Pt diffusion along the Σ11 (113)[1-10] symmetric tilt grain boundary in fcc Ir by RPBE (remark: the same calculation in r2SCAN missed its lab check) => segregation energy from the Ir lattice interior, most stable bulk site as reference (negative = stable segregation) -0.17 eV